Simulation summary

With HSE06+D3, we obtain for an isolated sheet of BiNO4 (Aem2) (1L nanosheet) an electron affinity of 4.95 eV.

With PBEsol+SOC, we obtain for the (11-20) facet of hexagonal Gd2O2S (5.7 Å slab) a largest spin moment on one atom of 6.735 μB and a largest orbital moment on one atom, in size of 0.029 μB.

With vdW-DF3-opt2, we obtain for the (010) facet of RuB (Immm) (9.8 Å slab) a density of states within about 0.2 eV of the Fermi level of 0.528 states/eV per atom.

With DFT-r2SCAN, we obtain for Mn at the Au position (Mn(Au)) in Nb3Au2 (I4/mmm) (1/10 substitution) a density of states within about 0.4 eV of the Fermi level of 0.650 states/eV per atom, a spin polarisation near the Fermi level of -5.96 %, a net spin moment of the cell of 4.276 μB and a largest spin moment on one atom of 4.100 μB.

Calculations on the (010) facet of BaCF (C2/m) (4.3 Å slab) with r2SCAN+rVV10 yield an ionization potential of 4.48 eV.

With DFT-r2SCAN, we obtain for the (001) facet of VNbO4 (C2/m) (12.5 Å slab) a largest spin moment on one atom of 1.553 μB.

Calculations on NdRu2Ge2 (I4/mmm) with DFT-r2SCAN yield a lattice constant a of 4.278 Å, a lattice constant c of 10.00 Å, a density of 8.921 g/cm³, a mean distance to the nearest neighbour of 2.604 Å and a shortest distance between two atoms of 2.433 Å. In experiments on NdRu2Ge2 (I4/mmm), a = 4.25, c = 9.979 Å (CeAl2Ga2 type).

With rev-vdW-DF2, we obtain for Cu substituting for Ni in BaCaNi2Si2 (P4mm) (1 in 8) a density of states within about 0.4 eV of the Fermi level of 0.684 states/eV per atom.

With r2SCAN+rVV10, we obtain for an isolated sheet of GeTe (R-3m) (2L) a cleavage energy of 0.29 J/m².

Calculations on the (110) facet of CoPtSi (F-43m) (5.8 Å slab) with DFT-PBEsol yield a mean distance to the nearest neighbour of 2.333 Å, a distance between the film's outermost nuclei of 3.882 Å and a shortest distance between two atoms of 2.307 Å.

With TASK, we obtain for the (11-20) facet of Ti4InC2P (P-6m2) (6.2 Å slab) a density of states within about 0.2 eV of the Fermi level of 0.554 states/eV per atom.

Calculations on a neutral O vacancy defect (Vac(O)) (site 5 of 5) in Lu2Si2O7 (P21/m) (44-atom simulation cell, with respect to the elemental phases) with MS1 (remark: doubtful: it includes the strain energy of another functional's geometry) yield a formation energy of 5.92 eV.

With DFT-r2SCAN, we obtain for S substituting for O (next to 1 Bi) in KBa2BiO5 (Immm) (1 in 20) a calculated widest gap near the Fermi level of 1.796 eV and a calculated gap between filled and empty levels of 1.796 eV.

Calculations on HfV2B6 (P6/mmm) with SevenNet-l3i5 (machine-learned potential) yield a bulk modulus of 277 GPa.

Calculations on the (110) facet of Ti2FeCoSb2 (I-42d) (6.2 Å slab) with DFT-PBEsol yield a surface energy of 1.88 J/m².

Calculations on an isolated sheet of PtSn2V2Se10 (Cm) (1L nanosheet) with rVV10 (remark: not the ground state; doubtful) yield a calculated band gap of 0.00 eV.

With r2SCAN+rVV10, we obtain for the (100) facet of Ta3W2Mo2 (P-1) (8.1 Å slab) a calculated band gap of 0.00 eV.

Calculations on AgRh3Ni4Pt (Cm) with DFT-PBEsol yield a formation energy of 0.12 eV per atom.

Calculations on Pb at the Cu position (Pb(Cu)) in CuInSSe (I212121) (1/8 substitution) with DFT-r2SCAN yield a substitution energy of 1.55 eV.

Calculations on the (100) facet of Pd6CuZn2 (Fmmm) (4.0 Å slab) with DFT-PBEsol yield a density of states within about 0.2 eV of the Fermi level of 0.887 states/eV per atom.

Calculations on Sc5Ni4Zn (P4/mmm) with SevenNet-0 (machine-learned potential) yield an elastic constant C44 of 19.87 GPa, a Poisson's ratio (Hill average) of 0.404, a longitudinal speed of sound in a polycrystal of 4.772 km/s, a transverse speed of sound in a polycrystal of 1.917 km/s and an elastic Debye temperature of 254.5 K.

Calculations on Fe substituting for Zn (site 1 of 8) in ZnS (P3m1) (1 in 24) with DFT-PBEsol yield a calculated widest gap near the Fermi level of 0.575 eV and a calculated gap between filled and empty levels of 0.000 eV. In experiments on undoped ZnS (β, zincblende, F-43m), the band gap is 3.84 eV.

With DFT-PBEsol, we obtain for NiTeO (P4/nmm) a density of states within about 0.4 eV of the Fermi level of 0.723 states/eV per atom.

Calculations on the (0001) facet of Ta2W3Mo2 (R-3m) (12.9 Å slab) with DFT-PBEsol yield a surface energy of 4.18 J/m².